Computed values

When polar orthorhombic (Pca21) ZrO2 with Ge on 9.38% of the cation sites (stress-free, one quasi-random Zr29Ge3O64 cell, single domain, axis 1 the long one and 3 along the polarization as counted from fluorite) is calculated with DFT-HSE06 (remark: not checked against measurements; the polar phase is strongly distorted; uncertain, as one strain is very soft), the piezoelectric constant d33 is -6.0 pm/V, the piezoelectric constant d31 is -11.8 pm/V, the piezoelectric constant d32 is -1.1 pm/V, the piezoelectric constant d15 is -33.0 pm/V and the piezoelectric constant d24 is 19.8 pm/V.

When Pca21-phase Hf₀.₅Zr₀.₅O₂ with silicon on 3.12% of its cation sites and charge-uncompensated vacancies on 3.12% of its O sites (stress-free, one quasi-random Zr16Hf15SiO62 cell, single domain, axis 1 the long one and 3 along the polarization as counted from fluorite) is calculated with DFT-PBEsol (remark: not checked against measurements), the piezoelectric constant d33 is -1.6 pm/V, the piezoelectric constant d31 is -2.6 pm/V, the piezoelectric constant d32 is -3.4 pm/V, the piezoelectric constant d15 is -2.0 pm/V, the piezoelectric constant d24 is 8.0 pm/V and the piezoelectric constant d33,f of a clamped film (along c) is -3.43 pm/V.

We ran DFT-r2SCAN on Mg-Nb co-doped wurtzite GaN with 4.17% Mg and 2.08% Nb on the cation sites (stress-free, one quasi-random Ga45Mg2NbN48 cell, single domain) (remark: the same calculation in r2SCAN+rVV10 missed its lab check) and found that its piezoelectric constant d33 is 2.9 pm/V, its piezoelectric constant d31 is -1.4 pm/V, its piezoelectric constant d15 is -2.9 pm/V and its piezoelectric constant d33,f of a clamped film (along c) is 2.13 pm/V.

When polar orthorhombic (Pca21) ZrO₂ with Co on 3.12% of the cation sites and compensating vacancies on 1.56% of the O sites (stress-free, one quasi-random Zr31CoO63 cell, single domain, axis 1 the long one and 3 along the polarization as counted from fluorite) is calculated with DFT-r2SCAN (remark: not checked against measurements), the piezoelectric constant d33 is -1.5 pm/V, the piezoelectric constant d31 is -3.8 pm/V, the piezoelectric constant d32 is -3.4 pm/V, the piezoelectric constant d15 is -4.0 pm/V, the piezoelectric constant d24 is 8.8 pm/V and the piezoelectric constant d33,f of a clamped film (along c) is -3.63 pm/V.

We ran DFT-r2SCAN on Mg-Ta co-doped wurtzite AlN with 33.3% Mg and 16.7% Ta on the cation sites (stress-free, one quasi-random Al24Mg16Ta8N48 cell, single domain) (remark: the same calculation in r2SCAN+rVV10 missed its lab check; uncertain, as one strain is very soft; functionals disagree widely) and found that its piezoelectric constant d33 is 32.9 pm/V.

We ran DFT (LDA) on Sc-doped wurtzite GaN with Sc on 41.7% of cation sites (stress-free, one quasi-random Ga28Sc20N48 cell, single domain) (remark: the same calculation in r2SCAN+rVV10 missed its lab check) and found that its piezoelectric constant d33 is 22.5 pm/V, its piezoelectric constant d31 is -8.5 pm/V, its piezoelectric constant d15 is -3.5 pm/V and its piezoelectric constant d33,f of a clamped film (along c) is 10.75 pm/V.

We ran DFT (LDA) on wurtzite Al0.75Sc0.25N with La on 4.17% of the cation sites (stress-free, one quasi-random Al34Sc12La2N48 cell, single domain) (remark: the same calculation in r2SCAN+rVV10 missed its lab check) and found that its piezoelectric constant d33 is 17.0 pm/V, its piezoelectric constant d31 is -6.6 pm/V, its piezoelectric constant d15 is -4.5 pm/V and its piezoelectric constant d33,f of a clamped film (along c) is 9.75 pm/V.

We ran r²SCAN+rVV10 on polar orthorhombic (Pca21) ZrO2 with Sn on 3.12% of the cation sites and uncompensated vacancies on 1.56% of the O sites (stress-free, one quasi-random Zr31SnO63 cell, single domain, axis 1 the long one and 3 along the polarization as counted from fluorite) (remark: not checked against measurements) and found that its piezoelectric constant d33 is -2.1 pm/V, its piezoelectric constant d31 is -2.8 pm/V, its piezoelectric constant d32 is -3.9 pm/V, its piezoelectric constant d15 is -3.4 pm/V, its piezoelectric constant d24 is 8.8 pm/V and its piezoelectric constant d33,f of a clamped film (along c) is -4.16 pm/V.

We ran DFT-r2SCAN on polar orthorhombic (Pca21) Hf₀.₅Zr₀.₅O₂ with Sb on 18.8% of the cation sites and compensating vacancies on 4.69% of the O sites (stress-free, one quasi-random Hf13Zr13Sb6O61 cell, single domain, axis 1 the long one and 3 along the polarization as counted from fluorite) (remark: not checked against measurements; uncertain, as one strain is very soft) and found that its piezoelectric constant d33 is -1.3 pm/V, its piezoelectric constant d31 is -7.2 pm/V, its piezoelectric constant d32 is -2.3 pm/V, its piezoelectric constant d15 is -11.4 pm/V and its piezoelectric constant d24 is 4.9 pm/V.

We ran DFT-PBEsol on o-Hf₀.₅Zr₀.₅O₂ (Pca2₁, polar) with 1.56% of O sites vacant and uncompensated (stress-free, one quasi-random Hf16Zr16O63 cell, single domain, axis 1 the long one and 3 along the polarization as counted from fluorite) (remark: not checked against measurements) and found that its piezoelectric constant d33 is -3.1 pm/V, its piezoelectric constant d31 is -2.0 pm/V, its piezoelectric constant d32 is -2.3 pm/V, its piezoelectric constant d15 is -2.5 pm/V, its piezoelectric constant d24 is 8.4 pm/V and its piezoelectric constant d33,f of a clamped film (along c) is -4.49 pm/V.

We ran DFT (LDA) on B-doped wurtzite Al₀.₆₇Sc₀.₃₃N with B on 12.5% of cation sites (stress-free, one quasi-random Al26Sc16B6N48 cell, single domain) (remark: the same calculation in r2SCAN+rVV10 missed its lab check) and found that its piezoelectric constant d33 is 39.1 pm/V, its piezoelectric constant d31 is -13.2 pm/V, its piezoelectric constant d15 is -2.4 pm/V and its piezoelectric constant d33,f of a clamped film (along c) is 17.79 pm/V.

When polar orthorhombic (Pca21) HfO2 with Sm on 12.5% of the cation sites and compensating vacancies on 3.12% of the O sites (stress-free, one quasi-random Hf28Sm4O62 cell, single domain, axis 1 the long one and 3 along the polarization as counted from fluorite) is calculated with DFT-HSE06 (remark: not checked against measurements), the piezoelectric constant d33 is -1.1 pm/V, the piezoelectric constant d31 is -1.1 pm/V, the piezoelectric constant d32 is -2.0 pm/V, the piezoelectric constant d15 is 0.4 pm/V, the piezoelectric constant d24 is 7.0 pm/V and the piezoelectric constant d33,f of a clamped film (along c) is -2.05 pm/V.

When the polar Pca2₁ phase of Hf₀.₅Zr₀.₅O₂ with 6.25 cat.% Ta and N on 3.12% of anion sites (stress-free, one quasi-random Hf15Zr15Ta2O62N2 cell, single domain, axis 1 the long one and 3 along the polarization as counted from fluorite) is calculated with DFT (LDA) (remark: not checked against measurements), the piezoelectric constant d33 is -2.4 pm/V, the piezoelectric constant d31 is -1.5 pm/V, the piezoelectric constant d32 is -2.2 pm/V, the piezoelectric constant d15 is -2.3 pm/V, the piezoelectric constant d24 is 8.3 pm/V and the piezoelectric constant d33,f of a clamped film (along c) is -3.71 pm/V.

We ran DFT-r2SCAN on wurtzite GaN with charge-compensating vacancies on 2.08% of cation sites and 2.08% of N sites (stress-free, Ga47N47 cell, single domain) (remark: not checked against measurements) and found that its piezoelectric constant d33 is 2.7 pm/V, its piezoelectric constant d31 is -1.5 pm/V, its piezoelectric constant d15 is -3.3 pm/V and its piezoelectric constant d33,f of a clamped film (along c) is 1.96 pm/V.

When Mg-Hf co-doped wurtzite GaN with 8.33% Mg and 8.33% Hf on the cation sites (stress-free, one quasi-random Ga40Mg4Hf4N48 cell, single domain) is calculated with DFT-r2SCAN (remark: the same calculation in r2SCAN+rVV10 missed its lab check), the piezoelectric constant d33 is 5.1 pm/V, the piezoelectric constant d31 is -2.2 pm/V, the piezoelectric constant d15 is -3.1 pm/V and the piezoelectric constant d33,f of a clamped film (along c) is 3.66 pm/V.

When Sb-doped wurtzite GaN with Sb on 4.17% of cation sites (stress-free, one quasi-random Ga46Sb2N48 cell, single domain) is calculated with r²SCAN+rVV10 (remark: this method missed its lab check; functionals disagree widely), the piezoelectric constant d33 is 1.4 pm/V and the piezoelectric constant d33,f of a clamped film (along c) is 0.80 pm/V.

When In-doped wurtzite Ga₀.₇₅Sc₀.₂₅N with In on 4.17% of cation sites (stress-free, one quasi-random Ga34Sc12In2N48 cell, single domain) is calculated with DFT-PBEsol (remark: the same calculation in r2SCAN+rVV10 missed its lab check), the piezoelectric constant d33 is 9.4 pm/V, the piezoelectric constant d31 is -3.9 pm/V, the piezoelectric constant d15 is -3.7 pm/V and the piezoelectric constant d33,f of a clamped film (along c) is 5.89 pm/V.

We ran r²SCAN+rVV10 on Sr-Sn co-doped wurtzite GaN with 4.17% Sr and 4.17% Sn on the cation sites (stress-free, one quasi-random Ga44Sr2Sn2N48 cell, single domain) (remark: this method missed its lab check) and found that its piezoelectric constant d33 is 3.3 pm/V, its piezoelectric constant d31 is -1.7 pm/V, its piezoelectric constant d15 is -3.9 pm/V and its piezoelectric constant d33,f of a clamped film (along c) is 2.38 pm/V.

We ran r²SCAN+rVV10 on polar orthorhombic (Pca21) ZrO₂ with Dy on 6.25% of the cation sites and compensating vacancies on 1.56% of the O sites (stress-free, one quasi-random Zr30Dy2O63 cell, single domain, axis 1 the long one and 3 along the polarization as counted from fluorite) (remark: not checked against measurements) and found that its piezoelectric constant d33 is -2.7 pm/V, its piezoelectric constant d31 is -1.4 pm/V, its piezoelectric constant d32 is -3.5 pm/V, its piezoelectric constant d15 is -2.3 pm/V, its piezoelectric constant d24 is 8.7 pm/V and its piezoelectric constant d33,f of a clamped film (along c) is -4.25 pm/V.

We ran DFT-PBEsol on wurtzite Al0.67Sc0.33N with La on 2.08% of the cation sites (stress-free, one quasi-random Al31Sc16LaN48 cell, single domain) (remark: the same calculation in r2SCAN+rVV10 missed its lab check) and found that its piezoelectric constant d33 is 28.7 pm/V, its piezoelectric constant d31 is -10.5 pm/V, its piezoelectric constant d15 is -3.4 pm/V and its piezoelectric constant d33,f of a clamped film (along c) is 14.23 pm/V.

When Pca21-phase ZrO₂ with germanium on 3.12% of its cation sites and charge-uncompensated vacancies on 3.12% of its O sites (stress-free, one quasi-random Zr31GeO62 cell, single domain, axis 1 the long one and 3 along the polarization as counted from fluorite) is calculated with DFT-PBEsol (remark: not checked against measurements), the piezoelectric constant d33 is -2.8 pm/V, the piezoelectric constant d31 is -2.0 pm/V, the piezoelectric constant d32 is -4.1 pm/V, the piezoelectric constant d15 is -2.9 pm/V, the piezoelectric constant d24 is 9.8 pm/V and the piezoelectric constant d33,f of a clamped film (along c) is -4.84 pm/V.

We ran DFT (LDA) on polar orthorhombic (Pca21) ZrO₂ with Pb on 9.38% of the cation sites and compensating vacancies on 4.69% of the O sites (stress-free, one quasi-random Zr29Pb3O61 cell, single domain, axis 1 the long one and 3 along the polarization as counted from fluorite) (remark: not checked against measurements) and found that its piezoelectric constant d33 is -4.5 pm/V, its piezoelectric constant d31 is 0.8 pm/V, its piezoelectric constant d32 is -8.1 pm/V, its piezoelectric constant d15 is -2.2 pm/V, its piezoelectric constant d24 is 10.1 pm/V and its piezoelectric constant d33,f of a clamped film (along c) is -6.58 pm/V.

We ran r²SCAN+rVV10 on the polar Pca2₁ phase of Hf₀.₅Zr₀.₅O₂ with 6.25 cat.% La and 6.25 cat.% Ta (stress-free, one quasi-random Hf14Zr14La2Ta2O64 cell, single domain, axis 1 the long one and 3 along the polarization as counted from fluorite) (remark: not checked against measurements) and found that its piezoelectric constant d33 is -3.1 pm/V, its piezoelectric constant d31 is -3.5 pm/V, its piezoelectric constant d32 is -1.8 pm/V, its piezoelectric constant d15 is -3.1 pm/V, its piezoelectric constant d24 is 8.2 pm/V and its piezoelectric constant d33,f of a clamped film (along c) is -4.83 pm/V.

We ran DFT-r2SCAN on Gd-doped wurtzite AlN with Gd on 4.17% of cation sites (stress-free, one quasi-random Al46Gd2N48 cell, single domain) (remark: the same calculation in r2SCAN+rVV10 missed its lab check) and found that its piezoelectric constant d33 is 5.6 pm/V, its piezoelectric constant d31 is -2.3 pm/V, its piezoelectric constant d15 is -3.0 pm/V and its piezoelectric constant d33,f of a clamped film (along c) is 4.18 pm/V.